Computed values

| Formula | Symmetry | System | Theory | Result |
|---|---|---|---|---|
| La6Au5Ga | Immm, #71 | - | r2SCAN | average atomic basin volume of lanthanum from Bader analysis 23.1 Å3; average atomic basin volume of gold from Bader analysis 31.2 Å3; average atomic basin volume of gallium from Bader analysis 28.2 Å3 |
| KRa4F10 | I4/m, #87 | - | r2SCAN | bulk resistivity times mean free path along the axis where the product is largest 103 ×10⁻¹⁶ Ω m²; current spin polarisation P -100 % |
| Li4TmY3Se8 | R-3m, #166 | - | r²SCAN shifted to the HSE06 gap | long-wavelength refractive index 2.45; electronic dielectric constant 6.02; refractive index n (λ = 589 nm) 2.62; long-wavelength birefringence 0.100; birefringence value (Δn) at λ = 589 nm 0.137; E_onset (direct absorption, α = 1/μm) 3.55 eV |
| MgNiPuO6 | C2/c, #15 | - | r²SCAN+U | energy above hull (E_hull) 181 meV atom⁻¹; density ρ 6.91 g/cc |
| Y3ScSi2C | Immm, #71 | - | r2SCAN | electronic density of states at the Fermi level N(EF) 0.070 per eV per atom |
| La2Pd3PtSi4 | P-4m2, #115 | - | r2SCAN | absorption cross section per particle volume (C_abs/V) for a small sphere immersed in water, 400 to 700 nm 23 μm²/μm³; absorption cross section per particle volume (C_abs/V) for a small sphere immersed in water, 700 to 1350 nm 7.1 μm²/μm³ |
| Fe5Ni4 | I4/mmm | - | r2SCAN | E_f -0.03 eV per atom |
| Sr3RhCmO6 | R-3c, #167 | - | r²SCAN shifted to the HSE06 gap | E_onset (direct absorption, α = 1/μm) 3.83 eV; theoretical blueshift of the absorption onset from the bandgap 0.12 eV; E_onset (direct absorption, α = 10/μm) 4.25 eV; 589 nm absorption coefficient due to k-conserving transitions 0.00 per μm; photovoltaic efficiency limit of a 0.5 μm film from direct optical transitions 0.2 % |
| BaLaAuSi3 | Fmmm, #69 | - | r2SCAN | shear modulus 48.8 GPa; E-modulus 121 GPa; negative ratio of transverse to axial strain 0.23; density ρ 6.39 g/cc; incompressibility K 74.3 GPa; universal anisotropy 0.20 |
| UPtGe | Pnma, #62 | - | r2SCAN | total DOS at the Fermi energy calculated with SOC 0.68 per eV per atom |
| PtSiSb | Pbca, #61 | - | r2SCAN | first-neighbor distance r(Pt–Si) 2.41 Å; first-neighbor distance r(Si–Sb) 2.61 Å |
| Hf2MnIr | Fm-3m | 193Ir Mössbauer spectrum | r2SCAN | chemical isomer shift of Ir relative to iridium metal 1.72 mm/s; nuclear quadrupole splitting of Ir 0.00 mm/s |